According to HSE06+D3(BJ), S₅TaTeZr₂ (Cm, no. 8) (remark: doubtful) has a density of states within about 0.2 eV of the Fermi level of 0.294 states/eV per atom.